Simulation summary

At the r²SCAN+rVV10 level, Er6MnTe2 (space group P-62m) shows a 11 component of the elastic stiffness tensor in Voigt notation of 108 GPa, a 12 component of the elastic stiffness tensor in Voigt notation of 51.3 GPa, a 13 component of the elastic stiffness tensor in Voigt notation of 39.1 GPa, a 33 component of the elastic stiffness tensor in Voigt notation of 88.1 GPa and a 44 component of the elastic stiffness tensor in Voigt notation of 51.1 GPa.
At the r2SCAN meta-GGA level, Tb2Ni3Si5 (space group Ibam) shows a 44 component of the elastic stiffness tensor in Voigt notation of 99.9 GPa, a 55 component of the elastic stiffness tensor in Voigt notation of 87.9 GPa and a 66 component of the elastic stiffness tensor in Voigt notation of 109 GPa.
According to r2SCAN meta-GGA, orthorhombic LaNi<sub>5</sub>P<sub>3</sub> (space group #63) has a 44 component of the elastic stiffness tensor in Voigt notation of 56.9 GPa, a 55 component of the elastic stiffness tensor in Voigt notation of 85.2 GPa and a 66 component of the elastic stiffness tensor in Voigt notation of 74.7 GPa.
At the r²SCAN+rVV10 level, monoclinic Rb<sub>2</sub>Te<sub>5</sub> (space group #12) shows a 44 component of the elastic stiffness tensor in Voigt notation of 6.7 GPa, a 55 component of the elastic stiffness tensor in Voigt notation of 13.9 GPa, a 66 component of the elastic stiffness tensor in Voigt notation of 14.3 GPa, a 15 component of the elastic stiffness tensor in Voigt notation of -5.1 GPa, a 25 component of the elastic stiffness tensor in Voigt notation of -5.4 GPa and a 35 component of the elastic stiffness tensor in Voigt notation of 4.3 GPa.
At the r2SCAN meta-GGA level, orthorhombic SbOF<sub>3</sub> (space group #19) shows a 44 component of the elastic stiffness tensor in Voigt notation of 41.1 GPa, a 55 component of the elastic stiffness tensor in Voigt notation of 51.2 GPa and a 66 component of the elastic stiffness tensor in Voigt notation of 30.0 GPa.
At the r2SCAN meta-GGA level, orthorhombic YRuAl (space group #62) shows a 11 component of the elastic stiffness tensor in Voigt notation of 167 GPa, a 12 component of the elastic stiffness tensor in Voigt notation of 93.0 GPa, a 13 component of the elastic stiffness tensor in Voigt notation of 79.4 GPa, a 22 component of the elastic stiffness tensor in Voigt notation of 149 GPa, a 23 component of the elastic stiffness tensor in Voigt notation of 106 GPa and a 33 component of the elastic stiffness tensor in Voigt notation of 168 GPa.
At the r2SCAN meta-GGA level, hexagonal SrAg<sub>6</sub>In<sub>4</sub> (space group #174) shows a 11 component of the elastic stiffness tensor in Voigt notation of 85.6 GPa, a 12 component of the elastic stiffness tensor in Voigt notation of 68.6 GPa, a 13 component of the elastic stiffness tensor in Voigt notation of 46.4 GPa, a 33 component of the elastic stiffness tensor in Voigt notation of 108 GPa and a 44 component of the elastic stiffness tensor in Voigt notation of 22.7 GPa.
According to r2SCAN meta-GGA, Ba2Pd2Si (space group Fdd2) has a 11 component of the elastic stiffness tensor in Voigt notation of 52.9 GPa, a 12 component of the elastic stiffness tensor in Voigt notation of 51.2 GPa, a 13 component of the elastic stiffness tensor in Voigt notation of 32.1 GPa, a 22 component of the elastic stiffness tensor in Voigt notation of 87.9 GPa, a 23 component of the elastic stiffness tensor in Voigt notation of 39.3 GPa and a 33 component of the elastic stiffness tensor in Voigt notation of 71.8 GPa.
At the r2SCAN meta-GGA level, orthorhombic AgRhO<sub>3</sub> (space group #51) shows a 44 component of the elastic stiffness tensor in Voigt notation of 21.7 GPa, a 55 component of the elastic stiffness tensor in Voigt notation of 26.8 GPa and a 66 component of the elastic stiffness tensor in Voigt notation of 52.2 GPa.
According to r²SCAN+rVV10, monoclinic C<sub>10</sub>H<sub>12</sub>I<sub>4</sub>N<sub>2</sub>Pb (space group #14) has a 11 component of the elastic stiffness tensor in Voigt notation of 19.7 GPa, a 12 component of the elastic stiffness tensor in Voigt notation of 11.3 GPa, a 13 component of the elastic stiffness tensor in Voigt notation of 11.0 GPa, a 22 component of the elastic stiffness tensor in Voigt notation of 24.0 GPa, a 23 component of the elastic stiffness tensor in Voigt notation of 15.6 GPa and a 33 component of the elastic stiffness tensor in Voigt notation of 23.4 GPa.
According to r2SCAN meta-GGA, orthorhombic VWMo<sub>4</sub> (space group #65) has a 44 component of the elastic stiffness tensor in Voigt notation of 102 GPa, a 55 component of the elastic stiffness tensor in Voigt notation of 161 GPa and a 66 component of the elastic stiffness tensor in Voigt notation of 102 GPa.
According to r2SCAN meta-GGA, monoclinic Ba<sub>2</sub>SrTaO<sub>6</sub> (space group #14) has a 46 component of the elastic stiffness tensor in Voigt notation of 8.1 GPa.
At the r²SCAN+U level, triclinic Ti<sub>2</sub>O<sub>3</sub> (space group #2) shows a 45 component of the elastic stiffness tensor in Voigt notation of -6.3 GPa, a 46 component of the elastic stiffness tensor in Voigt notation of 0.9 GPa and a 56 component of the elastic stiffness tensor in Voigt notation of -5.5 GPa.
According to r2SCAN meta-GGA, monoclinic Zr<sub>2</sub>NiGeSi (space group #12) has a 44 component of the elastic stiffness tensor in Voigt notation of 113 GPa, a 55 component of the elastic stiffness tensor in Voigt notation of 90.9 GPa, a 66 component of the elastic stiffness tensor in Voigt notation of 98.6 GPa, a 15 component of the elastic stiffness tensor in Voigt notation of -13.0 GPa, a 25 component of the elastic stiffness tensor in Voigt notation of 15.7 GPa and a 35 component of the elastic stiffness tensor in Voigt notation of 3.8 GPa.
At the r²SCAN+rVV10 level, La6InTe5 (space group C2/m) shows a 11 component of the elastic stiffness tensor in Voigt notation of 93.3 GPa, a 12 component of the elastic stiffness tensor in Voigt notation of 29.6 GPa, a 13 component of the elastic stiffness tensor in Voigt notation of 46.2 GPa, a 22 component of the elastic stiffness tensor in Voigt notation of 93.0 GPa, a 23 component of the elastic stiffness tensor in Voigt notation of 46.0 GPa and a 33 component of the elastic stiffness tensor in Voigt notation of 76.0 GPa.
At the r2SCAN meta-GGA level, monoclinic Ca<sub>2</sub>V<sub>2</sub>O<sub>7</sub>(O<sub>2</sub>) (space group #15) shows a 46 component of the elastic stiffness tensor in Voigt notation of 2.0 GPa.